First-principles data

Within MS1, a neutral silver vacancy (V_Ag) in YPtAg2 in I4/mmm (relative to the pure elements, supercell of 36 atoms) (remark: doubtful: it includes the strain energy of another functional's geometry) is found to have a formation energy E_f of 0.9 eV.

Within hybrid DFT (HSE06), neutral hydrogen at an interstitial site (H_i) in LaScCu4 in P6/mmm (relative to the pure elements, supercell of 24 atoms) (remark: doubtful: it includes the strain energy of another functional's geometry) is found to have a formation energy E_f of -0.3 eV.

A neutral Bi vacancy in Pd6ZnBi in P4/mmm (32-atom cell, from the pure elements) was studied in vdW-DF3-opt2 (remark: doubtful: it includes the strain energy of another functional's geometry), where its formation energy E_f equals 2.9 eV.

A neutral Nb vacancy (site 1 of 3) in Nb5Ru in P4/mmm (24-atom cell, Nb-rich) was studied in DFT (PBEsol), where its formation energy E_f equals 3.3 eV.

A neutral Cu interstitial in SrCu12 in C2/m (26-atom cell, Cu-rich) was studied in SevenNet-0 (machine-learned potential), where its formation energy E_f equals 1.2 eV.

A neutral gallium vacancy (V_Ga) (site 4 of 6) in Ga6Al2NP7 in Pm (relative to the pure elements, supercell of 32 atoms) was studied in DFT (PBEsol) (remark: doubtful), where its formation energy E_f equals 4.5 eV.

Within SevenNet-l3i5 (machine-learned potential), a neutral hafnium-on-titanium antisite (Hf_Ti) (14-fold site) in HfTi4N in P-1 (relative to the pure elements, supercell of 36 atoms) is found to have a formation energy E_f of 0.1 eV.

Within hybrid DFT (HSE06), a neutral aluminum vacancy (V_Al) (next to 4 Al, 6 Co and 4 Cu) in Co3CuAl2 in P4mm (relative to the pure elements, supercell of 24 atoms) (remark: doubtful: it includes the strain energy of another functional's geometry) is found to have a formation energy E_f of 0.6 eV.